Task: estimate the ωB97M-V//ωB97X-D3(BJ) result for the gas-phase dissociation MoO2(NMe2)⁻ → MoO2 + NMe2⁻ (remark: not checked against measurements).
Answer: dissociation energy at 0 K 4.98 eV

Q: What does ωB97M-V//ωB97X-D3(BJ) give for the gas-phase dissociation MnOF2⁻ → MnOF + F⁻ (remark: not checked against measurements; the double hybrid and the other functionals disagree; spin-contaminated)?
A: The dissociation energy at 0 K is 3.76 eV.